Calculated properties

Formula; Space group; Case; Functional; Remark; Result
2H-MoS2; P6_3/mmc; Re–O defect pair (Re_Mo–O_S); HSE06 hybrid DFT; the donor level of Re_Mo is probably too deep; "pairing energy (O_S[0] + Re_Mo[+1] -> (O_S–Re_Mo)[+1], positive if bound) -0.19 eV; pairing energy (O_S[0] + Re_Mo[0] -> (O_S–Re_Mo)[0], positive if bound) -0.09 eV"
Li4O5U; I4/m; H in an interstitial position, in the growth environment that most promotes this defect; r²SCAN with HSE06 band edges; -; ΔHf (EF = E_VBM + Eg/2) 0.44 eV
In4O12Sn3; P1; antisite In on the Sn sublattice, position 1a, x/a = 0.26, y/b = 0.08, z/c = 0.54; r²SCAN with HSE06 band edges; -; emission bandwidth at room temperature for electron capture by a center of charge 0 0.62 eV
CuLaS2; P2_1/c; native La interstitial, in the growth environment that most promotes this defect; r²SCAN with HSE06 band edges; -; ΔHf (EF = E_VBM + Eg/2) 4.24 eV
La2O5Si; P2_1/c; native O interstitial, in the growth environment that most promotes this defect; r²SCAN with HSE06 band edges; -; ΔHf (EF = E_VBM + Eg/2) 1.60 eV
Mg3O11Ta6; P-3m1; -; r2SCAN meta-GGA; -; mean atomic volume 12 Å³/atom
ordered Ga0.2Al0.8P; Imm2; missing Ga atom; r²SCAN with HSE06 band edges; further charges may be stable; emission bandwidth at room temperature for electron capture by a center of charge +3 0.31 eV
Sc2V2O7; P-1; (010) surface, ending in O over O, Sc, V, O and O; r²SCAN+U; -; local magnetic moment of the topmost V atoms 0.76 μB
delafossite AlCuO2; R-3m; antisite Al on the Cu sublattice; HSE06 hybrid DFT; -; "trap level Et − Ev (-1/-2) 3.43 eV; trap depth Ec − Et (-1/-2) 0.05 eV"
(1 0 1) LaOPZn surface; P4/nmm; terminated by La over ZnO, from the bulk band edges; r2SCAN meta-GGA; -; electron affinity 2.0 eV
(10-11) ordered Y2Mg0.5Zn0.5Ag surface; R-3m; terminated by Y over Ag, Y and Zn and, on the other side, terminated by Mg over Y; r2SCAN meta-GGA; -; "mean E_surf 1.18 J/m^2; mean tensile surface stress τ (in-plane average) 1.1 N/m"
(0 1 0) GaLa2N3 surface; C2/c; terminated by a half layer of Ga4N2 over La2N3, from the bulk band edges; r2SCAN meta-GGA; -; electron affinity 1.9 eV